We ran DFT-r2SCAN on PtAl3 in Pnma and found that its net magnetic moment is 0.00 μB/atom.
When V3WB4 in Amm2 is calculated with DFT-r2SCAN, the density is 8.45 g/cm³, the energy above competing phases is -3 meV/atom, the cohesive energy is 6.66 eV/atom and the states at Fermi level is 0.36 per eV per atom.
We ran r²SCAN+rVV10 on NbO₂F in P4/mmm and found that its volume is 15.1 Å³/atom.
When Au(100)|NiO|MgO at −0.4% strain is calculated with PBE+U, the work function is 3.39 eV, the ordering energy is 64.2 meV, the film's stress is 0.0972 N/m and the work of separation is 0.334 J/m².